Simulation summary

compound; symmetry; case; method; result
trigonal BaSi2; P-3m1; +1.5% isotropic strain within the (10-10) plane; DFT-PBEsol; "density of states within about 0.2 eV of the Fermi level 0.364 states/eV per atom; mean Fermi velocity 5.811 10⁵ m/s; energy relative to the unstrained cell 3.497 meV/atom; mean in-plane stress, positive in tension 1.365 GPa"
Ag2In4Zr; P4/mmm; -; hybrid DFT (HSE06); density of states within about 0.2 eV of the Fermi level 0.281 states/eV per atom
Ge2Si3Sn3; P3m1; P = 2 GPa; HISS; density of states within about 0.2 eV of the Fermi level 0.089 states/eV per atom
AgAlTe2; Pmn21; -1.6% biaxial strain in the (100) plane; rev-vdW-DF2; "density of states within about 0.2 eV of the Fermi level 0.040 states/eV per atom; energy relative to the unstrained cell 3.134 meV/atom; mean in-plane stress, positive in tension -0.943 GPa"